First-principles data

[MACE-MPA-0 (machine-learned potential)] Co (cobalt) (space group No. 227), (001) surface, slab thickness = 4.3 Å: γ_surf = 2.47 J/m^2; vs observed: Co (Fm-3m): mean surface energy 1.95 J/m² (solid at melting point)
[r2SCAN] HfZrC (space group No. 31), (100) surface, slab thickness = 8.3 Å (remark: doubtful: it includes the strain energy of another functional's geometry): γ_surf = 2.62 J/m^2
[PBE] NaFeAs (sodium iron arsenide) (space group No. 129), (100) surface, slab thickness = 5.9 Å (remark: doubtful): γ_surf = 0.94 J/m^2
[PBEsol] TaTiSi₂ (space group No. 166), (112̄0) surface, slab thickness = 3.6 Å: γ_surf = 2.00 J/m^2
[PBE] GeSiN2O (space group P21), (100) surface, 9.7 Å film: γ_surf = 1.60 J/m^2
[PBE] ordered InP₀.₅Sb₀.₅ (space group No. 160), (112̄0) surface, slab thickness = 8.8 Å (remark: doubtful: it includes the strain energy of another functional's geometry): γ_surf = 0.34 J/m^2
[MACE-MPA-0 (machine-learned potential)] MnP-type nickel germanide, (100) surface, slab thickness = 10.8 Å: γ_surf = 1.56 J/m^2
[PBEsol] ordered FeSe₀.₅Te₀.₅ (space group No. 59), (100) surface, slab thickness = 3.9 Å: γ_surf = 0.34 J/m^2
[PBE] Ti2ZnSi (space group Pmmm), (110) surface, 9.0 Å film: γ_surf = 1.58 J/m^2
[RPBE] B1 lithium chloride, (110) surface, slab thickness = 3.6 Å (remark: doubtful: it includes the strain energy of another functional's geometry): γ_surf = 0.18 J/m^2
[PBEsol] Sc₂Ni₂In (space group No. 127), (100) surface, slab thickness = 7.1 Å: γ_surf = 1.66 J/m^2
[r2SCAN] GdPd₂P₂ (space group No. 139), (100) surface, slab thickness = 6.2 Å (remark: doubtful: it includes the strain energy of another functional's geometry): γ_surf = 1.32 J/m^2
[PBEsol] ordered Mg₀.₅Zn₀.₅O (space group No. 156), (112̄0) surface, slab thickness = 6.5 Å: γ_surf = 1.24 J/m^2
[EAM (force field)] Cu3Al (space group Pmmn), (100) surface, 4.2 Å film: γ_surf = 1.21 J/m^2
[MACE-MPA-0 (machine-learned potential)] CdGeN₂ (cadmium germanium nitride) (space group No. 156), (112̄0) surface, slab thickness = 9.8 Å: γ_surf = 0.61 J/m^2
[r2SCAN] HfNbC₂ (space group No. 123), (110) surface, slab thickness = 4.5 Å: γ_surf = 1.82 J/m^2
[PBEsol] Ge3C (space group P-6m2), (11-20) surface, 5.4 Å film: γ_surf = 0.34 J/m^2
[r2SCAN] rock-salt magnesium sulphide (space group No. 225), (001) surface, slab thickness = 15.7 Å (remark: doubtful: it includes the strain energy of another functional's geometry): γ_surf = 0.51 J/m^2
[PBE] CoNi₂Al₃ (space group No. 164), (101̄0) surface, slab thickness = 17.5 Å (remark: doubtful: it includes the strain energy of another functional's geometry): γ_surf = 2.13 J/m^2
[r2SCAN] NaLaOSe (space group No. 160), (112̄0) surface, slab thickness = 16.0 Å (remark: doubtful: it includes the strain energy of another functional's geometry): γ_surf = 0.43 J/m^2
[PBEsol] alpha-LiSiNO, (100) surface, slab thickness = 5.2 Å: γ_surf = 1.47 J/m^2
[PBEsol] ordered Hf₀.₂₅Zr₀.₂₅Ti₀.₅N (space group No. 139), (100) surface, slab thickness = 4.4 Å: γ_surf = 1.57 J/m^2
[vdW-DF-cx] ordered Mg₀.₅Zn₀.₅Se (space group No. 186), (101̄0) surface, slab thickness = 10.6 Å (remark: doubtful: it includes the strain energy of another functional's geometry): γ_surf = 0.67 J/m^2
[CHGNet 0.3.0 (machine-learned potential)] NaZnSb (sodium zinc antimonide) (space group No. 129), (100) surface, slab thickness = 11.0 Å: γ_surf = 0.13 J/m^2
[PBE+D3] α-cristobalite silicon dioxide (space group No. 92), (100) surface, slab thickness = 10.2 Å (remark: doubtful: it includes the strain energy of another functional's geometry): γ_surf = 2.03 J/m^2; vs observed: SiO2 (phase not stated): mean surface energy 0.307 J/m² (silica)
[PET-OMat-S (machine-learned potential)] TiVMnCo (space group No. 99), (110) surface, slab thickness = 4.1 Å: γ_surf = 2.27 J/m^2
[PBEsol] LaNi₂SnSi (space group No. 107), (100) surface, slab thickness = 8.5 Å (remark: doubtful: it includes the strain energy of another functional's geometry): γ_surf = 1.50 J/m^2
[vdW-DF] ordered Zr₀.₅Ti₀.₅N (space group No. 123), (110) surface, slab thickness = 4.4 Å (remark: doubtful: it includes the strain energy of another functional's geometry): γ_surf = 1.27 J/m^2
[PET-OMAD-S+D3(BJ) (machine-learned potential)] NaNbSe₂ (space group No. 194), (112̄0) surface, slab thickness = 7.0 Å: γ_surf = 1.50 J/m^2
[PET-OMat-S (machine-learned potential)] zircon-type lutetium orthovanadate, (110) surface, slab thickness = 4.9 Å: γ_surf = 0.72 J/m^2
[WC] Au (gold) (space group No. 225), (111) surface, slab thickness = 11.8 Å (remark: doubtful: it includes the strain energy of another functional's geometry): γ_surf = 0.99 J/m^2; vs observed: Au (Fm-3m): mean surface energy 1.41 J/m² (at melting point, in vacuum, zero creep)
[PET-OMat-S (machine-learned potential)] BeCd₂SSe₂ (space group No. 44), (010) surface, slab thickness = 18.4 Å: γ_surf = 0.31 J/m^2